Computed values

hafnium oxide (HfO2) (Pca2_1, No. 29), Si(Hf)–C(O) complex, charge +1, spin 1/2, on the O site with 4 Hf at a mean 2.18 Å, about C1 symmetry, nucleus: Hf with 6 O at 1.99 to 2.28 Å and 1 C at 2.35 Å, 2.35 Å from the atom with the most spin by PBEsol on HSE06 geometries (remark: the electron may be partly the host's own) -> site spin magnetisation (Voronoi-cell integration) 0.002 electrons
diamond cubic silicon (Fd-3m, No. 227), N(i)–Bi(Si) complex, charge +1, spin 1/2, about Cs symmetry, nucleus: Si with 4 Si at 2.36 Å, 9.56 Å from the atom with the most spin by PBEsol on HSE06 geometries (remark: sensitive to the k-mesh) -> site spin magnetisation (Voronoi-cell integration) 0.019 electrons